DFT results

Task: estimate the PET-OMat-S (machine-learned potential) result for a neutral titanium monovacancy (V(Ti)) in TiTa2Mo3 [P4/mmm] (24-atom host supercell, chemical potentials taken from the elemental phases).
Answer: energy of formation 4.01 eV

Q: What does r²SCAN+rVV10 give for a neutral gallium monovacancy (V(Ga)) (site 7 of 7) in Ga7AlAs7Sb [R3m] (48-atom host supercell, chemical potentials taken from the elemental phases) (remark: doubtful: it includes the strain energy of another functional's geometry)?
A: The energy of formation is 3.58 eV.

Q: What does LDA give for the neutral carbon self-interstitial (C(i)) in Si8C7Ge [F-43m] (64-atom host supercell, chemical potentials taken from the elemental phases) (remark: doubtful: it includes the strain energy of another functional's geometry)?
A: The energy of formation is 4.25 eV.

Task: estimate the PET-OMat-S (machine-learned potential) result for the neutral zirconium self-interstitial (Zr(i)) in Zr6IrSb2 [P31m] (27-atom host supercell, chemical potentials taken from the elemental phases).
Answer: energy of formation 4.24 eV

Task: estimate the r²SCAN+SOC result for a neutral nitrogen interstitial defect (N(i)) in LaPt4Zn [F-43m] (24-atom host supercell, chemical potentials taken from the elemental phases) (remark: doubtful: it includes the strain energy of another functional's geometry).
Answer: energy of formation 1.63 eV

Q: What does SevenNet-0 (machine-learned potential) give for a neutral tantalum antisite on the titanium site (Ta(Ti)) in Ti2TaSn [P4/mmm] (32-atom host supercell, chemical potentials taken from the elemental phases)?
A: The energy of formation is 0.50 eV.

Task: estimate the PET-OMat-S (machine-learned potential) result for a neutral vanadium antisite on the titanium site (site 2 of 3) in Ti3VSi2Ge2 [Pmmm] (32-atom host supercell, chemical potentials taken from the elemental phases).
Answer: energy of formation 0.59 eV

Q: What does SevenNet-0 (machine-learned potential) give for a neutral selenium monovacancy (V(Se)) (site 3 of 6) in Ag3In2GaSe6 [C2] (24-atom host supercell, chemical potentials taken from the elemental phases)?
A: The energy of formation is 2.06 eV.

Q: What does HSE06 give for a neutral hafnium monovacancy (V(Hf)) (site 3 of 3) in Hf3Zr2C3N2 [P1] (30-atom host supercell, chemical potentials taken from the elemental phases) (remark: doubtful: it includes the strain energy of another functional's geometry)?
A: The energy of formation is 8.59 eV.

Q: What does r2SCAN give for a neutral Si-on-Ge antisite (site 7 of 7) in Ge7Si5 [Pm] (24-atom cell, Si-rich)?
A: The energy of formation is 0.01 eV.

Task: estimate the HSE06 result for a neutral nitrogen interstitial defect (N(i)) in BaSr4Ca4 [I4/mmm] (27-atom host supercell, chemical potentials taken from the elemental phases) (remark: doubtful: it includes the strain energy of another functional's geometry).
Answer: energy of formation -1.50 eV

Q: What does r²SCAN+rVV10 give for a neutral zirconium antisite on the iron site (Zr(Fe)) in ordered Zr0.25Ti0.75Fe [P4/mmm] (32-atom host supercell, chemical potentials taken from the elemental phases)?
A: The energy of formation is 2.96 eV.

Task: estimate the PET-MAD-S 1.6 (machine-learned potential) result for a neutral aluminum monovacancy (V(Al)) in SrAl2As2 [R-3m] (35-atom host supercell, chemical potentials taken from the elemental phases).
Answer: energy of formation 2.25 eV

Q: What does PBEsol give for a neutral manganese monovacancy (V(Mn)) in TaMnRuGa [F-43m] (32-atom host supercell, chemical potentials taken from the elemental phases)?
A: The energy of formation is 0.80 eV.

Task: estimate the r²SCAN+rVV10 result for a neutral nitrogen monovacancy (V(N)) (5-fold site) in Zr2N2O [C2/m] (30-atom host supercell, chemical potentials taken from the elemental phases).
Answer: energy of formation 4.08 eV

Q: What does HSE06 give for a neutral platinum monovacancy (V(Pt)) (site 1 of 4) in ordered PtGe0.5Si0.5 [Pmc21] (32-atom host supercell, chemical potentials taken from the elemental phases) (remark: doubtful: it includes the strain energy of another functional's geometry)?
A: The energy of formation is 1.84 eV.

Q: What does r2SCAN give for a neutral oxygen interstitial defect (O(i)) in Ba3Sr2Ca [Cmmm] (24-atom host supercell, chemical potentials taken from the elemental phases)?
A: The energy of formation is -5.43 eV.

Q: What does PBEsol give for a neutral Ru-on-Rh antisite in RuRhPt6 [P4/mmm] (32-atom cell, from the pure elements)?
A: The energy of formation is 0.36 eV.

Task: estimate the optPBE-vdW result for a neutral oxygen interstitial defect (O(i)) in HfTaNbC3 [P3m1] (48-atom host supercell, chemical potentials taken from the elemental phases) (remark: doubtful: it includes the strain energy of another functional's geometry).
Answer: energy of formation 0.60 eV

Q: What does PET-OMat-S+D3(BJ) (machine-learned potential) give for a neutral magnesium monovacancy (V(Mg)) (site 1 of 2) in Mg4CdZnO6 [C2/m] (24-atom host supercell, chemical potentials taken from the elemental phases)?
A: The energy of formation is 8.11 eV.

Task: estimate the BEEF-vdW result for a neutral Pt-on-Sn antisite in Pt7Sn [Fm-3m] (32-atom cell, Pt-rich) (remark: doubtful: it includes the strain energy of another functional's geometry).
Answer: energy of formation 0.11 eV

Task: estimate the PBEsol result for a neutral hafnium antisite on the iron site (Hf(Fe)) in Hf3Fe2In [P4/mmm] (24-atom host supercell, chemical potentials taken from the elemental phases).
Answer: energy of formation 2.61 eV

Task: estimate the BEEF-vdW result for a neutral zinc antisite on the gallium site (Zn(Ga)) in YZnGa2 [P4/mmm] (32-atom host supercell, chemical potentials taken from the elemental phases) (remark: doubtful: it includes the strain energy of another functional's geometry).
Answer: energy of formation 0.33 eV

Task: estimate the PET-OMAD-S (machine-learned potential) result for a neutral indium monovacancy (V(In)) (6-fold site) in Au3In4 [C2/m] (supercell size: 28 atoms, chemical potential limit: Au-rich) (remark: doubtful).
Answer: energy of formation 1.16 eV

Task: estimate the r2SCAN result for a neutral aluminum monovacancy (V(Al)) (site 3 of 3) in CoAg3Al3 [R3m] (28-atom host supercell, chemical potentials taken from the elemental phases) (remark: doubtful).
Answer: energy of formation 0.84 eV

Q: What does PET-OMat-S (machine-learned potential) give for a neutral zinc monovacancy (V(Zn)) in zinc monoxide [Pbca] (supercell size: 32 atoms, chemical potential limit: Zn-rich)?
A: The energy of formation is 5.25 eV.

Q: What does r²SCAN+D3(BJ) give for a neutral nitrogen monovacancy (V(N)) (site 4 of 8) in Y3Sc2In3N8 [Cm] (32-atom host supercell, chemical potentials taken from the elemental phases)?
A: The energy of formation is 2.95 eV.

Q: What does HSE06 give for a neutral silicon antisite on the germanium site (Si(Ge)) (site 1 of 2) in GeSi3C3Sn [P3m1] (48-atom host supercell, chemical potentials taken from the elemental phases) (remark: doubtful: it includes the strain energy of another functional's geometry)?
A: The energy of formation is -0.36 eV.

Task: estimate the r²SCAN+D3(BJ)-ATM result for a neutral hydrogen interstitial defect (H(i)) in LiBaInCl6 [P312] (27-atom host supercell, chemical potentials taken from the elemental phases).
Answer: energy of formation 1.84 eV

Task: estimate the r2SCAN result for a neutral Ge vacancy (next to 4 Si) in Ge3Si2C [I-4m2] (54-atom cell, from the pure elements).
Answer: energy of formation 1.97 eV

Task: estimate the MACE-MPA-0 (machine-learned potential) result for a neutral Au interstitial in Au6Ag5Cu [Immm] (36-atom cell, from the pure elements).
Answer: energy of formation 1.96 eV

Task: estimate the HSE06 result for a neutral gold monovacancy (V(Au)) in Au2Ag3 [C2/m] (supercell size: 30 atoms, chemical potential limit: Ag-rich) (remark: doubtful: it includes the strain energy of another functional's geometry).
Answer: energy of formation 0.73 eV